TlGa$_2$I$_3$ (P2$_1$/m), (110) slab by r2SCAN+rVV10 → surface energy σ 0.26 J/m2
tetragonal tin monophosphide, (101) slab by r2SCAN → surface energy σ 0.35 J/m2
RbZn$_2$InO$_4$ (R$\bar{3}$m), (10$\bar{1}$1) slab by r2SCAN → surface energy σ 0.68 J/m2
K$_2$Zn$_2$As$_2$Br (I4/mmm), (107) slab by r2SCAN → surface energy σ 0.35 J/m2
Pb3Cd2O8 (P4332), (210) surface by r2SCAN → surface energy σ 0.86 J/m2
Pd2PtP4S2 (P21/c), (100) surface by r2SCAN+rVV10 → surface energy σ 0.25 J/m2
Pd$_2$Pt$_8$As$_3$Se$_5$ (P1), (101) slab by r2SCAN → surface energy σ 0.90 J/m2
c-zirconium(IV) nitride, (100) slab by r2SCAN (remark: may be polar) → surface energy σ 2.00 J/m2
Ti4TaN4 (I4/m), (001) surface by r2SCAN → surface energy σ 1.65 J/m2
SrNi$_2$Ge (P6$_3$/mmc), (11$\bar{2}$4) slab, NM calculation by PBEsol → surface energy σ 1.21 J/m2
Li2Ti3Pt2AuIn3 (I-4m2), (100) surface by r2SCAN → surface energy σ 1.65 J/m2
KMoOCl5 (C2/m), (201) surface by r2SCAN+rVV10 → surface energy σ 0.12 J/m2